Calculations on InAlTe3 [Cm] with DFT (r2SCAN) yield a bulk modulus of 15 GPa.
Calculations on Ba5In2Sb [I4/mcm] with r2SCAN+rVV10 yield a volume of 42.0 Å³ per atom.
Calculations on EuBi2O4Br [P4/mmm] with DFT (r2SCAN) yield a formation energy of -1.96 eV per atom.
Calculations on Cs3AsCl6 [Fm-3m] with r2SCAN+rVV10 yield a formation energy of -1.74 eV per atom.